Simulation summary

Calculations on calcium cyanamide in #166 with GLLB-SC yield a computed band gap of 6.6 eV.